DFT results

1. the gas-phase dissociative ionization e⁻ + SiH2(NEt2) → SiH2⁺ + NEt2 + 2 e⁻: r2SCAN-D4//ωB97X-D3(BJ) (remark: not checked against measurements) thermochemical threshold energy at 0 K 11.91 eV
2. gas-phase dissociative electron attachment e⁻ + SiH2(NMe2) → SiH2 + NMe2⁻: ωB97M-V//ωB97X-D3(BJ) (remark: not checked against measurements) thermochemical threshold energy at 0 K 2.39 eV
3. the gas-phase dissociative electron attachment e⁻ + Te(NMe2) → Te + NMe2⁻: r2SCAN-D4//ωB97X-D3(BJ) (remark: not checked against measurements) thermochemical threshold energy at 0 K 1.39 eV
4. gas-phase dissociative ionization e⁻ + Ti(vinyl)Cl3 → TiCl3⁺ + C2H3 + 2 e⁻: r2SCAN-D4//ωB97X-D3(BJ) (remark: not checked against measurements) thermochemical threshold energy at 0 K 11.29 eV
5. gas-phase EI fragmentation ReI4 + e⁻ → [ReI3]⁺ + I + 2e⁻: CCSD(T)//ωB97X-D3(BJ) (remark: not checked against measurements) thermochemical threshold energy at 0 K 9.68 eV
6. the gas-phase dissociative ionization e⁻ + GaMe(OH2) → GaMe⁺ + H2O + 2 e⁻: PBE0-D3(BJ)//ωB97X-D3(BJ) (remark: not checked against measurements) thermochemical threshold energy at 0 K 7.92 eV
7. gas-phase dissociative ionization e⁻ + Si(O)HMe → Si(O)H + CH3⁺ + 2 e⁻: CCSD(T)//ωB97X-D3(BJ) (remark: not checked against measurements) thermochemical threshold energy at 0 K 13.38 eV
8. gas-phase dissociative electron attachment e⁻ + CH2FCHF → CHF=CHF + H⁻, parent molecule: 1,2-difluoroethyl radical: ωB97M-V//ωB97X-D3(BJ) (remark: not checked against measurements) thermochemical threshold energy at 0 K 0.86 eV